DFT results

Compound & Symmetry & Method & Result \\
\hline
LaNbS3 & Pnma & r2SCAN linear response & Weiss constant θ from linear-response J_ij -116 K \\
Ca4Nd4Cu3Al2O16 & I4/mmm & r2SCAN linear response & Weiss constant θ from linear-response J_ij -295 K; spin-wave velocity v_sw from linear-response theory 186.7 km/s; T_N^MFA (linear response) 472 K \\